DFT results

1. α-Al2O3 in R-3c, rhombohedral, F–Y complex (FO–YAl), charge 0, spin 1/2, about C1 symmetry, nucleus: Al with 6 O at 1.85 to 1.98 Å, 5.41 Å from the atom with the most spin: PBEsol on HSE06 geometries (remark: this charge is never the stable one) quadrupole coupling eQVzz/h of ²⁷Al 2.23 MHz, net spin on the atom (in its Voronoi cell) 0.007 electrons
2. wurtzite AlN in P63mc, hexagonal, Hf–Li complex (HfAl–LiAl), charge +1, spin 1, about Cs symmetry, nucleus: Al with 4 N at 1.87 to 1.91 Å, 1.91 Å from the atom with the most spin, mean of 2 alike: r2SCAN on HSE06 geometries quadrupole coupling eQVzz/h of ²⁷Al 5.93 MHz, net spin on the atom (in its Voronoi cell) -0.001 electrons